Simulation summary

Crystal, Space group, System, Functional, Result
rutile SnO2, P42/mnm, "-3% uniaxial strain along [001], other dimensions held", rigid-ion Morse (force field), energy difference ΔE with respect to the unstrained lattice 14.95 meV atom⁻¹; uniaxial tensile stress (negative in compression) -13.70 GPa
RbNa2SbO4, I-42m, +2% biaxial strain in the (001) plane, DFT (PBEsol), energy difference ΔE with respect to the unstrained lattice 3.224 meV atom⁻¹; average of the two in-plane principal stresses (tension taken as positive) 1.604 GPa
AgTlSe, "Pnma, #62", "(010) in-plane biaxial strain of -2.4%, no out-of-plane cell relaxation", PET-OMAD-S (machine-learned potential), energy difference ΔE with respect to the unstrained lattice 9.207 meV atom⁻¹; average of the two in-plane principal stresses (tension taken as positive) -2.780 GPa
TiAuIn, F-43m, +2% biaxial strain in the (001) plane, WC, energy difference ΔE with respect to the unstrained lattice 7.139 meV atom⁻¹; average of the two in-plane principal stresses (tension taken as positive) 2.768 GPa
CoPdNi4, P3m1, -1.2% uniaxial strain along [11-20], EAM (force field), energy difference ΔE with respect to the unstrained lattice 1.036 meV atom⁻¹; uniaxial tensile stress (negative in compression) -2.427 GPa
beta-ZnMoO4, -, uniaxial strain ε = +1.5% along [001], r2SCAN meta-GGA, energy difference ΔE with respect to the unstrained lattice 1.504 meV atom⁻¹; uniaxial tensile stress (negative in compression) 2.951 GPa
CaZr2Ir2, I4/mmm, -1.5% biaxial strain in the (001) plane, PET-OMAD-S (machine-learned potential), energy difference ΔE with respect to the unstrained lattice 5.860 meV atom⁻¹; average of the two in-plane principal stresses (tension taken as positive) -2.485 GPa
Ba3Lu4O9, "R3, #146", uniaxial strain ε = +1.5% along [1-100], DFT (PBEsol), energy difference ΔE with respect to the unstrained lattice 1.767 meV atom⁻¹; uniaxial tensile stress (negative in compression) 2.385 GPa
MnP-type PdSi, "Pnma, #62", uniaxial strain ε = -1.2% along [001], PET-OMat-S (machine-learned potential), energy difference ΔE with respect to the unstrained lattice 0.730 meV atom⁻¹; uniaxial tensile stress (negative in compression) -1.240 GPa
Ba2BiSbO6, "C2/m, #12", "+3% strain along [100], no Poisson relaxation", BLYP+D3, energy difference ΔE with respect to the unstrained lattice 7.777 meV atom⁻¹; uniaxial tensile stress (negative in compression) 4.700 GPa
wurtzite BeTe, P63mc, +1.5% biaxial strain in the (11-20) plane, WC, energy difference ΔE with respect to the unstrained lattice 3.825 meV atom⁻¹; average of the two in-plane principal stresses (tension taken as positive) 1.976 GPa
CaGe3S4, Pm, -2.4% biaxial strain in the (010) plane, rVV10, energy difference ΔE with respect to the unstrained lattice 7.231 meV atom⁻¹; average of the two in-plane principal stresses (tension taken as positive) -2.254 GPa